lone Li adatom on a suspended h-BN sheet, one layer thick, with a tetravacancy of one N and its three neighbours, its 6 edge atoms each saturated with one H (activated state for permeation through the membrane) was studied in r2SCAN+rVV10, where its nearest-neighbour Li–H distance equals 1.95 angstrom.